Simulation summary

Compound	Space group	Method	Theoretical minimum vertical gap between the valence and conduction bands [eV]
LiNa2O7P2Tl	C2221	HSE06 hybrid DFT	5.54